Simulation summary

When reacted hexafluoroacetylacetone (enol) (split into C5HF6O2 (on Hf) and H (on O)) on hydroxylated (-111) face of monoclinic-phase HfO<sub>2</sub> bearing 2.3 terminal and 2.3 bridging OH groups per square nanometer (adsorption density 0.76 nm⁻²) is calculated with r2SCAN on r2SCAN+rVV10 geometries (remark: other products may be lower), the shift of the vacuum level by the adsorbate (relative to the adsorbate-free surface) is -0.06 eV.
When reacted acetylacetone (enol) (turned into C5H9O2 (with H from the slab, on Si)) on H-covered Si(100)-p(2×1) with all dimers doubly occupied (one H per dimer Si) (adsorption density 0.85 nm⁻²) is calculated with r2SCAN on r2SCAN+rVV10 geometries (remark: other products may be lower), the shift of the vacuum level by the adsorbate (relative to the adsorbate-free surface) is 0.08 eV.
We ran r2SCAN on r2SCAN+rVV10 geometries on reacted atomic O (turned into OH (with H from the slab, on Si)) on β-Si3N4(0001) with 6.0 Si-H and 6.0 NH per nm² (adsorption density 0.67 nm⁻²) (remark: other products may be lower) and found that its shift of the vacuum level by the adsorbate (relative to the adsorbate-free surface) is 0.21 eV.
When intact adsorbed MgCp2 on amorphous SiO2 with 4.1 OH per nm² (coverage 0.69 per nm²) is calculated with r2SCAN on r2SCAN+rVV10 geometries (remark: one small patch, and a learned potential made the glass; the surface is metastable, as it has a lower form; partly dissociated, with a bond stretched by over 18%), the shift of the vacuum level by the adsorbate (relative to the adsorbate-free surface) is 0.32 eV.
We ran r2SCAN on r2SCAN+rVV10 geometries on the adsorbed product of the step O-H* + SiH2Cl2 → O-SiH2Cl* + HCl on hydroxylated (0001) surface of α-Al<sub>2</sub>O<sub>3</sub> with a bridging OH density of 15.3 nm⁻² (adsorption density 0.73 nm⁻²) (remark: the product may have lower forms) and found that its shift of the vacuum level by the adsorbate (relative to the adsorbate-free surface) is 0.47 eV.
When the adsorbed product of the step Hf(NMe2)4 → Hf(NMe2)3* + NMe2* on clean AlN(10-10) surface (adsorption density 1.08 nm⁻²) is calculated with r2SCAN on r2SCAN+rVV10 geometries (remark: the product may have lower forms), the shift of the vacuum level by the adsorbate (relative to the adsorbate-free surface) is -1.08 eV.
We ran r2SCAN on r2SCAN+rVV10 geometries on the adsorbed product of the step O-H* + AlMe3 → O-AlMe2* + CH4 on a-Ta<sub>2</sub>O<sub>5</sub> functionalized with OH at 4.7 groups/nm² (adsorption density 0.79 nm⁻²) (remark: one small patch, and a learned potential made the glass; the surface is metastable, as it has a lower form; the product may have lower forms) and found that its shift of the vacuum level by the adsorbate (relative to the adsorbate-free surface) is 0.61 eV.
We ran r2SCAN on r2SCAN+rVV10 geometries on reacted Si2Cl6 (split into Cl5Si2 (on O) and Cl (on Ga)) on a-InGaZnO<sub>4</sub> functionalized with OH at 6.9 groups/nm² (adsorption density 0.86 nm⁻²) (remark: one small patch, and a learned potential made the glass; the surface is metastable, as it has a lower form; other products may be lower) and found that its shift of the vacuum level by the adsorbate (relative to the adsorbate-free surface) is 0.66 eV.
When intact adsorbed aniline on bare monoclinic-phase ZrO<sub>2</sub> (-111) substrate (adsorption density 0.75 nm⁻²) is calculated with r2SCAN on r2SCAN+rVV10 geometries, the shift of the vacuum level by the adsorbate (relative to the adsorbate-free surface) is -0.64 eV.